DFT results

LC-ωPBE-D3(BJ)/SMD//B3LYP-D4 gives the aqueous cleavage of the Si-N bond of Si(NH2)3-NHSi(NH2)3 (a cluster model of silicon nitride) by HF (3 further explicit waters, etchant at 1 mol/L, associative path) (remark: this method missed its lab check; probably overstates the barrier, as another protonated group would leave first; ωB97M-V's Si-N barriers are far below those from measured etch rates) a Δ‡G at 25 °C (greatest increase from the reactants or any preceding local minimum) of 49.5 kJ/mol and a per-bond log10 TST rate (rate in s⁻¹) for 1 M etchant at T = 25 °C of 4.1.
LC-ωPBE-D3(BJ)/SMD//B3LYP-D4 gives the aqueous cleavage of the Si-C bond of Si(OH)3-CH2SiH3 (a cluster model of SiC or SiCO) by OH⁻ with N(CH3)4⁺ (3 extra explicit H2O, [preassociated etchant] = 1 M, associative mechanism) (remark: this method missed its lab check) a Δ‡G at 25 °C (greatest increase from the reactants or any preceding local minimum) of 116.5 kJ/mol and a log10 of the Eyring rate constant per bond (s⁻¹) at 25 °C and 1 M preassociated etchant of -7.6.
LC-ωPBE-D3(BJ)/SMD//B3LYP-D4 predicts that oxidation by aqueous HO2⁻ of the Ge–Ge bond in germanium modeled as a GeH(GeH3)2–GeH3 cluster (one-step oxidation, [etchant] = 1 M, 3 extra explicit H2O) (remark: this method missed its lab check; ωB97M-V's barriers for Ge and SiGe are far above those from measured etch rates) has a Δ‡G at 25 °C (greatest increase from the reactants or any preceding local minimum) of 150.8 kJ/mol and a per-bond log10 TST rate (rate in s⁻¹) for 1 M etchant at T = 25 °C of -13.6.
DLPNO-CCSD(T)/CBS//B3LYP-D4 plus ωB97M-V/SMD solvation gives the aqueous cleavage of the Si-C bond of Si(OH)2F-CH3 (a cluster model of a low-k organosilicate) by HF (3 further explicit waters, etchant at 1 mol/L, an alternative to the lowest path found, associative path) (remark: this method missed its lab check) a Δ‡G at 25 °C (greatest increase from the reactants or any preceding local minimum) of 161.0 kJ/mol.
r²SCAN-D4/SMD//B3LYP-D4 gives the aqueous oxidation of the Ge-S bond of GeH2(OH)-SGeH3 (a cluster model of GeS2) by H2O2 (3 further explicit waters, etchant at 1 mol/L, multistep oxidation) (remark: this method missed its lab check; leaves out a competing branch in which the oxidant splits; B3LYP-D4 and ωB97M-V disagree, so the saddle may be misplaced) a Δ‡G at 25 °C (greatest increase from the reactants or any preceding local minimum) of 90.2 kJ/mol and a per-bond log10 TST rate (rate in s⁻¹) for 1 M etchant at T = 25 °C of -3.0.
DLPNO-CCSD(T)/CBS//B3LYP-D4 plus ωB97M-V/SMD solvation gives neutral aqueous hydrolysis of Si(NH2)3–NHBH2 (a cluster mimicking SiBN) at the Si–N bond (pure water, 3 explicit water molecules added, associative alternative to the lowest pathway identified) (remark: this method missed its lab check; ωB97M-V's Si-N barriers are far below those from measured etch rates) a Δ‡G at 25 °C (greatest increase from the reactants or any preceding local minimum) of 114.4 kJ/mol.
LC-ωPBE-D3(BJ)/SMD//B3LYP-D4 predicts that the aqueous cleavage of the Si-N bond of Si(NHSiH3)(NH2)2-NHSiH3 (a cluster model of silicon nitride) by HF (3 further explicit waters, etchant at 1 mol/L, associative path) (remark: this method missed its lab check; probably overstates the barrier, as another protonated group would leave first; ωB97M-V's Si-N barriers are far below those from measured etch rates) has a Δ‡G at 25 °C (greatest increase from the reactants or any preceding local minimum) of 60.9 kJ/mol and a per-bond log10 TST rate (rate in s⁻¹) for 1 M etchant at T = 25 °C of 2.1.
r²SCAN-D4/SMD//B3LYP-D4 predicts that the aqueous cleavage of the Si-N bond of Si(SiH3)(NH2)2-NHSiH3 (a cluster model of silicon-rich nitride) by acid hydrolysis with H3O⁺ (associative pathway, 3 additional explicit waters, etchant concentration 1 mol/L) (remark: this method missed its lab check; probably overstates the barrier, as another protonated group would leave first; ωB97M-V's Si-N barriers are far below those from measured etch rates) has a Gibbs free energy barrier at 25 °C (largest rise from the reactants or any preceding minimum, including off-path minima) of 54.4 kJ/mol and a per-bond log10 TST rate (rate in s⁻¹) for 1 M etchant at T = 25 °C of 3.3.